When gaseous C2H3 (name: vinyl radical) is calculated with binary-encounter-Bethe (BEB) theory on Hartree-Fock orbitals with an ωB97M-V threshold (remark: not checked against measurements), the ⟨σ_ion v⟩ for Maxwellian electrons at kT_e = 2 eV is 1.5e-16 m³/s, the ⟨σ_ion v⟩ for Maxwellian electrons at kT_e = 3 eV is 1.1e-15 m³/s and the ⟨σ_ion v⟩ for Maxwellian electrons at kT_e = 5 eV is 7e-15 m³/s.
When manganese at the indium position in ZnInGaO₄ (zinc indium gallium oxide) (R3m) (ordered model, q = +1, spin moment 3 μB, without phonon-carrier scattering, n_def = 1×10²⁰ cm⁻³) is calculated with r²SCAN + T-matrix and Boltzmann transport (remark: this method missed its lab check on dopants that give free carriers; leaves out scattering by the defect's spin or reorientation; the change in the bonds probably reaches beyond the atoms calculated; the real, disordered material conducts heat much less well), the avg. phonon-defect scattering rate (ΔM only, f = 0.5 THz) is 0.0043 ns⁻¹, the avg. phonon-defect scattering rate (ΔM only, f = 1 THz) is 0.065 ns⁻¹, the avg. phonon-defect scattering rate (ΔM only, f = 1.5 THz) is 0.33 ns⁻¹, the avg. phonon-defect scattering rate (ΔM only, f = 2 THz) is 0.76 ns⁻¹, the avg. phonon-defect scattering rate (ΔM only, f = 3 THz) is 12 ns⁻¹ and the avg. phonon-defect scattering rate (ΔM only, f = 4 THz) is 14 ns⁻¹.